Calculations on a surface Co atom (bonded to 9 Co, and to O of the adsorbate; 0.1 Å above the adsorbate-free surface's top heavy atom) beside intact adsorbed H2O2 on bare (0001)-oriented cobalt surface (surface concentration Γ = 1.19 nm⁻²) with r²SCAN+rVV10 (remark: at best metastable, as a reacted form is lower) yield a Co-Co bond length (min) of 2.47 Å, a d_max(Co–Co) of 2.49 Å and a Co–O bond length to the adsorbate of 2.11 Å.